An O atom (bonded to 1 In and 2 Ga; 3.31 Å from the defect) at an O vacancy (charge +2; the missing O was bonded to 1 In and 2 Ga; nearest metals In at 2.1 Å, Ga at 2.2 Å, Ga at 2.4 Å, Ga at 3.0 Å and Ga at 3.7 Å) in amorphous In-Ga oxide (In:Ga = 1:2) was studied in r2SCAN (remark: such values missed their lab check; a learned potential made the glass; includes a lasting rearrangement of the glass), where its quadrupole coupling C_Q of ¹⁷O equals 4.62 MHz and its field-gradient asymmetry η equals 0.39.
Within HSE06 on r2SCAN geometries, an O atom (bonded to 1 Ga and 2 Zn; 3.64 Å from the defect) at interstitial H (charge -1; as a hydroxyl; nearest metals Ga at 2.4 Å, Ga at 2.4 Å, Ga at 2.7 Å, Zn at 2.8 Å and Ga at 3.1 Å) in Ga-Zn-O in the amorphous phase (Ga:Zn at. ratio 2:1) (remark: such values missed their lab check; a learned potential made the glass; metals trap two of the electrons; includes a lasting rearrangement of the glass; the sign means little, as η is near 1) is found to have a quadrupole coupling C_Q of ¹⁷O of -4.63 MHz.
An O atom (bonded to 3 In and 1 Zn; 2.38 Å from the defect) at an O vacancy (charge 0; the missing O was bonded to 2 In, 1 Ga and 1 Zn; nearest metals In at 1.7 Å, Ga at 1.8 Å, In at 2.7 Å, Zn at 2.7 Å and Ga at 3.6 Å) in non-crystalline In–Ga–Zn oxide with [In]:[Ga]:[Zn] = 3:1:2 was studied in LAK on r2SCAN geometries (remark: such values missed their lab check; a learned potential made the glass; the sign means little, as η is near 1), where its quadrupole coupling C_Q of ¹⁷O equals 1.31 MHz.
Within r2SCAN with semicore states, an O atom (bonded to 3 Ga at 1.84 to 1.91 Å) in non-crystalline Ga2O3 (sample 7, generated by quenching, no defect introduced) (remark: such values missed their lab check; a learned potential made the glass) is found to have a quadrupole coupling C_Q of ¹⁷O of 5.30 MHz.
An O atom (bonded to 3 In; 3.98 Å from the defect) at an O vacancy (charge 0; the missing O was bonded to 2 In and 2 Zn; nearest metals Zn at 1.5 Å, In at 1.9 Å, In at 2.3 Å, Zn at 2.3 Å and Zn at 3.5 Å) in non-crystalline In–Ga–Zn oxide with [In]:[Ga]:[Zn] = 3:1:1 was studied in LAK on r2SCAN geometries (remark: such values missed their lab check; a learned potential made the glass; it may ionize in a larger cell), where its quadrupole coupling C_Q of ¹⁷O equals 5.07 MHz.
Within r2SCAN with semicore states, an O atom (bonded to 4 Zn at 1.92 to 1.99 Å) in non-crystalline In–Ga–Zn oxide with [In]:[Ga]:[Zn] = 1:1:4 (sample 6, generated by quenching, no defect introduced) (remark: such values missed their lab check; a learned potential made the glass) is found to have a quadrupole coupling C_Q of ¹⁷O of 1.70 MHz.
Within LAK on r2SCAN geometries, an O atom (bonded to 1 In and 2 Ga at 1.86 to 2.15 Å) (the lower in coupling of 2 such) in In-Ga-O in the amorphous phase (In:Ga at. ratio 1:1) (sample 6, generated by quenching, no defect introduced) (remark: such values missed their lab check; a learned potential made the glass) is found to have a quadrupole coupling C_Q of ¹⁷O of 4.02 MHz.
Within r2SCAN with semicore states, an O atom (bonded to 2 Ga and 1 Zn at 1.84 to 1.93 Å) in non-crystalline In–Ga–Zn oxide with [In]:[Ga]:[Zn] = 2:1:3 (sample 3, generated by quenching, no defect introduced) (remark: such values missed their lab check; a learned potential made the glass) is found to have a quadrupole coupling C_Q of ¹⁷O of 5.83 MHz.
Within HSE06 on r2SCAN geometries, an O atom (bonded to 3 In; 3.93 Å from the defect) at an O vacancy (charge 0; the missing O was bonded to 3 In; nearest metals In at 1.5 Å, In at 2.3 Å, In at 2.8 Å, In at 3.8 Å and In at 3.9 Å) in non-crystalline In–Ga–Zn oxide with [In]:[Ga]:[Zn] = 4:1:1 (remark: such values missed their lab check; a learned potential made the glass; includes a lasting rearrangement of the glass) is found to have a quadrupole coupling C_Q of ¹⁷O of 5.82 MHz.
Within HSE06 on r2SCAN geometries, an O atom (bonded to 2 In and 2 Zn; 3.03 Å from the defect) at an O vacancy with one H 3.7 Å away (charge -1; as H on metal; the missing O was bonded to 2 In and 2 Zn; the metals nearest to the vacant site are Zn at 1.8 Å, In at 2.0 Å, Zn at 2.3 Å, In at 2.7 Å and In at 3.4 Å) in non-crystalline In–Ga–Zn oxide with [In]:[Ga]:[Zn] = 5:1:6 (remark: such values missed their lab check; a learned potential made the glass; it may ionize in a larger cell; metals trap two of the electrons, and in HSE06 such forms are almost never as stable as charge +1) is found to have a quadrupole coupling C_Q of ¹⁷O of -2.20 MHz.
Within LAK on r2SCAN geometries, an O atom (bonded to 2 In and 2 Ga; 2.82 Å from the defect) at an O vacancy (charge 0; the missing O was bonded to 2 In and 2 Ga; nearest metals Ga at 1.6 Å, In at 1.8 Å, In at 2.5 Å, Ga at 2.8 Å and Zn at 2.9 Å) in amorphous In-Ga-Zn oxide (In:Ga:Zn = 2:3:1) (remark: such values missed their lab check; a learned potential made the glass) is found to have a quadrupole coupling C_Q of ¹⁷O of -2.80 MHz.
Within LAK on r2SCAN geometries, an O atom (of a hydroxyl; neighbours Ga at 1.87 Å (which has 4 O), In at 2.16 Å (5 O); H at 1.006 Å; 1.01 Å from the defect) at interstitial H (charge +1; as a hydroxyl; nearest metals Ga at 2.5 Å, Zn at 2.6 Å, Ga at 2.7 Å, In at 2.7 Å and In at 2.8 Å) in amorphous In-Ga-Zn oxide (In:Ga:Zn = 1:1:2) (remark: such values missed their lab check; a learned potential made the glass; includes a lasting rearrangement of the glass) is found to have a quadrupole coupling C_Q of ¹⁷O of 5.51 MHz and a field-gradient asymmetry η of 0.52.
An O atom (bonded to 1 In and 2 Ga; 3.48 Å from the defect) at an O vacancy holding one H (charge -1; as H on metal; the missing O was bonded to 2 In and 1 Ga; nearest metals Zn at 1.6 Å, Ga at 1.7 Å, In at 2.3 Å, In at 2.5 Å and In at 3.7 Å) in non-crystalline In–Ga–Zn oxide with [In]:[Ga]:[Zn] = 1:2:1 was studied in HSE06 on r2SCAN geometries (remark: such values missed their lab check; a learned potential made the glass; metals trap two of the electrons, and in HSE06 such forms are almost never as stable as charge +1), where its quadrupole coupling C_Q of ¹⁷O equals 5.26 MHz.
An O atom (bonded to 3 In and 1 Zn; 3.85 Å from the defect) at interstitial H (charge -1; as a hydroxyl; nearest metals Zn at 2.5 Å, In at 2.6 Å, In at 2.8 Å, In at 2.9 Å and In at 3.3 Å) in amorphous In-Ga-Zn oxide (In:Ga:Zn = 10:1:1) was studied in r2SCAN (remark: such values missed their lab check; a learned potential made the glass; it may ionize in a larger cell; metals trap two of the electrons, and in HSE06 such forms are almost never as stable as charge +1), where its quadrupole coupling C_Q of ¹⁷O equals 4.18 MHz and its field-gradient asymmetry η equals 0.33.
An O atom (bonded to 1 Ga and 3 Zn; 2.76 Å from the defect) at interstitial H (charge -1; as a hydroxyl; nearest metals Zn at 2.4 Å, Ga at 2.4 Å, In at 2.7 Å, Zn at 2.8 Å and Zn at 2.8 Å) in non-crystalline In–Ga–Zn oxide with [In]:[Ga]:[Zn] = 1:3:2 was studied in HSE06 on r2SCAN geometries (remark: such values missed their lab check; a learned potential made the glass; metals trap two of the electrons, and in HSE06 such forms are almost never as stable as charge +1), where its quadrupole coupling C_Q of ¹⁷O equals -2.12 MHz.
Within LAK on r2SCAN geometries, an O atom (bonded to 2 In and 1 Ga; 2.08 Å from the defect) at an O vacancy (charge 0; the missing O was bonded to 2 In and 2 Ga; nearest metals Ga at 1.7 Å, In at 2.3 Å, Ga at 2.4 Å, In at 2.5 Å and Ga at 3.5 Å) in In-Ga-O in the amorphous phase (In:Ga at. ratio 3:1) (remark: such values missed their lab check; a learned potential made the glass; the structure isn't a minimum in HSE06; it may ionize in a larger cell) is found to have a quadrupole coupling C_Q of ¹⁷O of 6.06 MHz.
An O atom (bonded to 2 Ga and 1 Zn; 2.79 Å from the defect) at an O vacancy with one H 4.0 Å away (charge -1; as H on metal; the missing O was bonded to 2 Ga and 2 Zn; the metals nearest to the vacant site are Ga at 1.3 Å, Zn at 1.8 Å, Zn at 2.1 Å, Zn at 3.2 Å and Zn at 3.4 Å) in Ga-Zn-O in the amorphous phase (Ga:Zn at. ratio 1:1) was studied in LAK on r2SCAN geometries (remark: such values missed their lab check; a learned potential made the glass; metals trap two of the electrons; the sign means little, as η is near 1), where its quadrupole coupling C_Q of ¹⁷O equals 4.46 MHz.
An O atom (bonded to 2 In, 1 Ga and 1 Zn; 3.00 Å from the defect) at interstitial H (charge +1; as a hydroxyl; nearest metals Ga at 2.5 Å, In at 2.6 Å, In at 2.7 Å, In at 2.8 Å and In at 2.8 Å) in non-crystalline In–Ga–Zn oxide with [In]:[Ga]:[Zn] = 3:2:1 was studied in r2SCAN (remark: such values missed their lab check; a learned potential made the glass), where its quadrupole coupling C_Q of ¹⁷O equals 3.84 MHz and its field-gradient asymmetry η equals 0.86.
An O atom (bonded to 1 In and 3 Zn; 3.78 Å from the defect) at an O vacancy holding one H (charge -1; as H on metal; the missing O was bonded to 1 In and 3 Zn; nearest metals Zn at 1.7 Å, Zn at 1.9 Å, In at 2.1 Å, Zn at 2.6 Å and Zn at 2.9 Å) in In-Zn-O in the amorphous phase (In:Zn at. ratio 1:5) was studied in r2SCAN (remark: such values missed their lab check; a learned potential made the glass; it may ionize in a larger cell; metals trap two of the electrons, and in HSE06 such forms are almost never as stable as charge +1), where its quadrupole coupling C_Q of ¹⁷O equals 1.78 MHz and its field-gradient asymmetry η equals 0.69.
An O atom (bonded to 2 In and 2 Zn; 2.73 Å from the defect) at interstitial H (charge -1; as H on metal; nearest metals In at 1.8 Å, Ga at 2.2 Å, Ga at 2.5 Å, Ga at 2.7 Å and In at 2.8 Å) in non-crystalline In–Ga–Zn oxide with [In]:[Ga]:[Zn] = 1:4:1 was studied in HSE06 on r2SCAN geometries (remark: such values missed their lab check; a learned potential made the glass; usually not the lowest form at this charge; includes a lasting rearrangement of the glass), where its quadrupole coupling C_Q of ¹⁷O equals 2.16 MHz.
An O atom (neighbours In at 2.10 Å (which has 5 O), In at 2.18 Å (5 O), In at 2.19 Å (3 O), In at 2.29 Å (5 O); 2.51 Å from the defect) at an O vacancy holding two H (charge 0; as two H on metals; the missing O was bonded to 4 In; nearest metals In at 2.1 Å, In at 2.2 Å, In at 2.4 Å, In at 2.9 Å and In at 3.9 Å) in non-crystalline In2O3 was studied in HSE06 on r2SCAN geometries (remark: such values missed their lab check; a learned potential made the glass), where its quadrupole coupling C_Q of ¹⁷O equals 1.71 MHz and its field-gradient asymmetry η equals 0.61.
An O atom (bonded to 3 Ga; 2.83 Å from the defect) at an O vacancy (charge 0; the missing O was bonded to 3 Ga; nearest metals Ga at 1.6 Å, Ga at 1.7 Å, Ga at 2.3 Å, Ga at 3.2 Å and Ga at 3.3 Å) in Ga-Zn-O in the amorphous phase (Ga:Zn at. ratio 5:1) was studied in r2SCAN (remark: such values missed their lab check; a learned potential made the glass; includes a lasting rearrangement of the glass), where its quadrupole coupling C_Q of ¹⁷O equals 5.83 MHz and its field-gradient asymmetry η equals 0.39.
An O atom (bonded to 1 Ga and 3 Zn at 1.86 to 2.09 Å) in non-crystalline In–Ga–Zn oxide with [In]:[Ga]:[Zn] = 1:3:6 (sample 8, generated by quenching, no defect introduced) was studied in LAK on r2SCAN geometries (remark: such values missed their lab check; a learned potential made the glass), where its quadrupole coupling C_Q of ¹⁷O equals -2.98 MHz.
Within LAK on r2SCAN geometries, an O atom (bonded to 1 Ga and 3 Zn at 1.94 to 2.05 Å) in Ga-Zn-O in the amorphous phase (Ga:Zn at. ratio 1:5) (sample 3, generated by quenching, no defect introduced) (remark: such values missed their lab check; a learned potential made the glass) is found to have a quadrupole coupling C_Q of ¹⁷O of -2.45 MHz.
Within HSE06 on r2SCAN geometries, an O atom (bonded to 4 In; 3.72 Å from the defect) at two interstitial H from a split H2 (charge 0; as one H on metal and a hydroxyl; the metals nearest to either H are Zn at 1.6 Å, Zn at 1.7 Å, In at 2.6 Å, Zn at 2.6 Å and In at 2.6 Å) in In-Zn-O in the amorphous phase (In:Zn at. ratio 2:1) (remark: such values missed their lab check; a learned potential made the glass) is found to have a quadrupole coupling C_Q of ¹⁷O of -1.58 MHz.
Within HSE06 on r2SCAN geometries, an O atom (bonded to 3 In and 2 Zn; 2.85 Å from the defect) at interstitial H (charge -1; as H on metal; nearest metals In at 1.8 Å, In at 1.9 Å, Zn at 2.2 Å, Zn at 3.5 Å and In at 3.5 Å) in In-Zn-O in the amorphous phase (In:Zn at. ratio 5:1) (remark: such values missed their lab check; a learned potential made the glass; usually not the lowest form at this charge) is found to have a quadrupole coupling C_Q of ¹⁷O of 1.55 MHz.
Within LAK on r2SCAN geometries, an O atom (bonded to 2 In and 2 Zn; 3.10 Å from the defect) at an O vacancy holding one H (charge +1; as H on metal; the missing O was bonded to 2 In and 2 Zn; nearest metals Zn at 1.9 Å, In at 2.1 Å, In at 2.2 Å, Zn at 2.3 Å and Zn at 3.0 Å) in In-Zn-O in the amorphous phase (In:Zn at. ratio 1:1) (remark: such values missed their lab check; a learned potential made the glass) is found to have a quadrupole coupling C_Q of ¹⁷O of 1.69 MHz.
Within r2SCAN, an O atom (bonded to 1 In and 3 Zn; 3.13 Å from the defect) at interstitial H (charge -1; as H on metal; nearest metals Zn at 1.9 Å, In at 1.9 Å, Zn at 1.9 Å, Zn at 3.2 Å and Zn at 3.2 Å) in In-Zn-O in the amorphous phase (In:Zn at. ratio 1:2) (remark: such values missed their lab check; a learned potential made the glass; usually not the lowest form at this charge; includes a lasting rearrangement of the glass; the sign means little, as η is near 1) is found to have a quadrupole coupling C_Q of ¹⁷O of -2.75 MHz and a field-gradient asymmetry η of 0.91.
Within LAK on r2SCAN geometries, an O atom (bonded to 1 Ga and 2 Zn; 2.69 Å from the defect) at an O vacancy (charge 0; the missing O was bonded to 1 Ga and 3 Zn; nearest metals Zn at 1.4 Å, Ga at 1.7 Å, Zn at 1.9 Å, Zn at 2.4 Å and Zn at 3.4 Å) in amorphous Ga-Zn oxide (Ga:Zn = 1:2) (remark: such values missed their lab check; a learned potential made the glass) is found to have a quadrupole coupling C_Q of ¹⁷O of 3.78 MHz.
Within r2SCAN, an O atom (bonded to 2 In and 1 Zn; 3.21 Å from the defect) at an O vacancy with one H 2.2 Å away (charge -1; as H on metal; the missing O was bonded to 3 In and 1 Ga; the metals nearest to the vacant site are Ga at 1.6 Å, In at 2.2 Å, In at 2.5 Å, In at 2.5 Å and Ga at 3.4 Å) in non-crystalline In–Ga–Zn oxide with [In]:[Ga]:[Zn] = 2:1:2 (remark: such values missed their lab check; a learned potential made the glass; it may ionize in a larger cell; metals trap two of the electrons, and in HSE06 such forms are almost never as stable as charge +1) is found to have a quadrupole coupling C_Q of ¹⁷O of 4.44 MHz and a field-gradient asymmetry η of 0.33.
An O atom (neighbours Ga at 1.93 Å (which has 5 O), In at 2.02 Å (4 O), In at 2.11 Å (5 O); 3.42 Å from the defect) at interstitial H (charge -1; as H on metal; nearest metals In at 1.8 Å, In at 2.0 Å, Ga at 2.8 Å, Ga at 2.8 Å and In at 3.2 Å) in In-Ga-O in the amorphous phase (In:Ga at. ratio 1:5) was studied in HSE06 on r2SCAN geometries (remark: such values missed their lab check; a learned potential made the glass; usually not the lowest form at this charge; includes a lasting rearrangement of the glass; the sign means little, as η is near 1), where its quadrupole coupling C_Q of ¹⁷O equals 3.56 MHz and its field-gradient asymmetry η equals 0.94.
An O atom (bonded to 1 In and 3 Zn; 3.81 Å from the defect) at an O vacancy holding two H (charge +2; as one H on metal and a hydroxyl; the missing O was bonded to 3 In and 1 Zn; nearest metals Zn at 1.7 Å, In at 2.0 Å, In at 2.6 Å, In at 3.0 Å and In at 3.6 Å) in In-Zn-O in the amorphous phase (In:Zn at. ratio 1:3) was studied in HSE06 on r2SCAN geometries (remark: such values missed their lab check; a learned potential made the glass; the sign means little, as η is near 1), where its quadrupole coupling C_Q of ¹⁷O equals 1.68 MHz.